Computed values

According to r²SCAN, the (100) face of MgSnZn in F-43m, cubic has a γ_surf of 0.84 J/m².
According to r²SCAN, the (001) face of AuLaP₂Zn in Cm, monoclinic has a γ_surf of 0.56 J/m².
At the r2SCAN+rVV10 level, the (311) surface of Mn2Pd5Au5 in C2/m shows a γ_surf of 1.57 J/m².
According to r2SCAN+rVV10, the (10-10) surface of LiCl in P63mc has a γ_surf of 0.32 J/m².
According to r2SCAN+rVV10, the (132) face of Cd₂HgS₂Se in Imm2, orthorhombic has a γ_surf of 0.47 J/m².
According to r²SCAN, the (011) face of AgPSe in Pnma, orthorhombic has a γ_surf of 0.26 J/m².
At the r²SCAN level, the (012) face of AlAsSeZn in Pmm2, orthorhombic (remark: may be polar) shows a γ_surf of 0.77 J/m².
According to r2SCAN+U, the (310) surface of MnRh2O4 in Fd-3m has a γ_surf of 1.81 J/m².
At the r²SCAN level, the (111) face of CuP₂ in P2₁/c, monoclinic shows a γ_surf of 0.77 J/m².
According to r²SCAN, the (102) face of Al₈In₈MgO₃₂Zn₇ in Fmm2, orthorhombic has a γ_surf of 1.39 J/m².
According to r2SCAN+U+rVV10, the (11-2) face of Mo₂O₁₂Y₅ in C2, monoclinic has a γ_surf of 1.17 J/m².
According to r²SCAN, the (221) face of MgNd₂Ni₂ in P4/mbm, tetragonal (spin polarization neglected) has a γ_surf of 1.12 J/m².
According to PBEsol, the (201) face of AuBe₂Ti₂ in P4/mbm, tetragonal has a γ_surf of 2.46 J/m².
At the r²SCAN level, the (110) face of orthorhombic Ni₃Sb (spin polarization neglected) shows a γ_surf of 1.01 J/m².
At the r2SCAN+rVV10 level, the (01-11) face of ordered Mg₀.₈Cd₀.₂Te in P3m1, trigonal (remark: perhaps lowered by a distortion) shows a γ_surf of 0.49 J/m².
At the r2SCAN+rVV10 level, the (001) face of Ag₂GeHgS₂Te₂ in C2, monoclinic shows a γ_surf of 0.39 J/m².
According to r²SCAN, the (22-1) surface of BaCa15Ge16O48 in Cm has a γ_surf of 1.30 J/m².
At the r²SCAN level, the (10-12) face of TeY₂Zn₂ in P-6m2, hexagonal shows a γ_surf of 0.96 J/m².
At the r²SCAN level, the (001) surface of Hf5Zn3 in P4/mmm shows a γ_surf of 1.71 J/m².
According to r²SCAN, the (201) surface of Y2AlGe3 in Pnma has a γ_surf of 0.92 J/m².
According to r2SCAN+rVV10, the (0001) face of Bi₂In₂Se₅ in P-3m1, trigonal has a γ_surf of 0.15 J/m².
At the r²SCAN level, the (101) surface of LaCuGa3 in I4mm shows a γ_surf of 1.31 J/m².
At the r²SCAN level, the (100) face of CuIrMg₂O₆ in P2₁/c, monoclinic shows a γ_surf of 1.28 J/m².
According to r²SCAN, the (201) face of Pt₁₀Zr₇ in Cmce, orthorhombic has a γ_surf of 1.99 J/m².
According to r²SCAN, the (10-12) face of Ba₃MgO₉Ta₂ in P6₃/mmc, hexagonal has a γ_surf of 1.05 J/m².
At the r²SCAN level, the (041) face of Rh₅Ti₃ in Pbam, orthorhombic shows a γ_surf of 2.27 J/m².
According to r²SCAN, the (001) face of N-melilite (N₄O₃Si₃Y₂) has a γ_surf of 1.88 J/m².
At the r²SCAN level, the (201) face of Ba₂La₂Se₅ in Cmce, orthorhombic shows a γ_surf of 0.57 J/m².
According to r2SCAN+rVV10, the (10-14) face of CdO₂Sr in R-3m, rhombohedral has a γ_surf of 0.79 J/m².
According to r2SCAN+rVV10, the (100) face of PdSe₃Sn in C2/m, monoclinic has a γ_surf of 0.18 J/m².
At the PBEsol level, the (221) face of HfIr₂Mg in Fm-3m, cubic shows a γ_surf of 2.53 J/m².
According to r²SCAN, the (111) surface of ScAgSn2 in P4/mmm has a γ_surf of 0.62 J/m².